Calculated properties

We ran r2SCAN on an O atom (bonded to 1 In and 2 Zn at 1.88 to 2.15 Å) in low-density amorphous structure of InGaZnO4 at 5.53 grams per cubic centimetre (pristine, quenched model 2) (remark: such values missed their lab check; a learned potential made the glass) and found that its ¹⁷O NMR quadrupolar coupling parameter C_Q is 1.72 MHz and its EFG tensor asymmetry is 0.44.